Calculations on the reaction Ir(CH2CHCH2)3* → Ir(CH2CHCH2)2(CH2CHCH)* + H* on Ir(100) with harmonic transition-state theory on r2SCAN+rVV10//rev-vdW-DF2 (remark: the same calculation in rev-vdW-DF2 missed its lab check on barriers) yield a log10 kf(200 °C) in s⁻¹ of 9.2, a log10 kf(300 °C) in s⁻¹ of 10.0, a log10 kf(400 °C) in s⁻¹ of 10.5, a log₁₀(k_−1/s⁻¹), reverse step, per site with θ = 1 for each reacting adsorbate, T = 300 °C of -26.9 and a log10 of the reactive sticking probability at 300 °C of 0.0.
With harmonic transition-state theory on optB88-vdW//rev-vdW-DF2, we obtain for the reaction HCOOH* → COOH* + H* on Ru(0001) precovered with 1.9 chd per nm² (1.59 nm² cell, chd: 1,3-cyclohexadiene) (remark: the same calculation in rev-vdW-DF2 missed its lab check on clean surfaces' barriers) a log10 kf(200 °C) in s⁻¹ of 9.5, a log10 kf(300 °C) in s⁻¹ of 10.0, a log10 kf(400 °C) in s⁻¹ of 10.4 and a log₁₀(k_−1/s⁻¹), reverse step, per site with θ = 1 for each reacting adsorbate, T = 300 °C of 4.8.